DFT results

We ran PBEsol on VTiC2 (space group P-6m2) and found that its minimum optical phonon frequency ω_min at the Γ point (imaginary modes negative) is 324.7 cm^-1.

We ran HSE06 on AlInO₃ (space group R3c) (under biaxial strain of +3% in the (112̄0) plane) and found that its computed bandgap energy is 3.90 eV.

When Ni (space group Fm3̄m) is calculated with PBE, the magnetic moment is 0.67 Bohr magnetons per atom. In experiments on Ni (Fm-3m), the saturation moment per atom is 0.6 μB (fcc).

When HfO2 (space group P42/nmc) (+1.5% biaxial strain in the (001) plane) is calculated with SevenNet-0+D3(BJ) (machine-learned potential), the E_strained − E_unstrained is 8.595 meV per atom and the ⟨σ∥⟩ (tension positive) is 8.280 GPa.